DFT results

- trigonal Cu2MgSrSi2 in P-3m1, no. 164, Cu_Si (q = 0) center, relative to the pure elements, supercell of 24 atoms: SevenNet-l3i5 (machine-learned potential) formation energy E_f 0.51 eV
- tetragonal Rh2BaB2 in I4/mmm, no. 139, B_i (q = 0) center, simulation box of 25 atoms: r²SCAN displacement d_max of the most displaced host atom 0.452 angstrom
- TiBa2Se4, (100) surface slab, slab thickness of about 7 Å, surface indexed in the ordered cell: GGA-PBEsol (remark: doubtful: the smearing may have much effect on the result) IP 4.20 eV
- rhombohedral W6Ti in R-3, no. 148, (11-20)-oriented surface, slab thickness = 11.8 Å: EAM (force field) surface energy γ 3.08 J m-2
- trigonal Sn3S2Se4 in P-3m1, no. 164, P_S center, doped with 12.5% phosphorus: r²SCAN+D3(BJ) M_tot per cell 1 Bohr magnetons, largest local magnetic moment (spin contribution) 0.275 Bohr magnetons
- tetragonal Zn5S4Te in I-4, no. 82, H_i (q = 0) center, simulation box of 30 atoms: PBEsol+D3(BJ) M_tot per cell 1 Bohr magnetons, largest local magnetic moment (spin contribution) 0.428 Bohr magnetons
- Ba3SrV2O8 in Amm2: HSE largest local magnetic moment (spin contribution) 0.970 Bohr magnetons
- orthorhombic In2ZnAu7Sb2 in Fmmm, no. 69, Pt_Au center (6-fold site), 1 of 14 replaced: optB88-vdW mean density of states in a window of roughly ±0.4 eV centred on E_F 0.366 states/eV per atom
- rhombohedral GaCuSr2 in R3m, no. 160, (11-20)-oriented surface, slab thickness = 8.7 Å: GGA-PBEsol work function φ 2.92 eV
- Pd5Te2 in C2/m, (001) surface, 11.8 Å film: HSE calculated band-gap energy 0.00 eV
- triclinic SrSi7P10 in P1, no. 1: GGA-PBEsol bulk modulus K 55 GPa
- tetragonal MnCsAs in P4/nmm, no. 129, Sb_Mn center, 1 of 8 replaced: DFT-LDA (remark: doubtful: the cell's symmetry or starting geometry may have kept it from a lower structure) mean density of states in a window of roughly ±0.4 eV centred on E_F 0.524 states/eV per atom, electron spin polarization in an energy window around E_F -20.66 %, M_tot per cell 5.355 Bohr magnetons
- orthorhombic GaPd4La2As3 in C222, no. 21, In_Pd center (site 3 of 3), 1 of 12 replaced: r²SCAN+D3(BJ)-ATM mean density of states in a window of roughly ±0.4 eV centred on E_F 0.402 states/eV per atom
- tetragonal NiScMg in P4/mmm, no. 123, (110)-oriented surface, slab thickness = 9.0 Å: GGA-PBEsol surface energy γ 1.25 J m-2
- monoclinic Ni4Pt3Co2 in C2/m, no. 12, (001)-oriented surface, slab thickness = 11.1 Å: EAM (force field) surface energy γ 2.40 J m-2
- triclinic ZrHf2Se4 in P1, no. 1: TM mean density of states in a window of roughly ±0.4 eV centred on E_F 0.497 states/eV per atom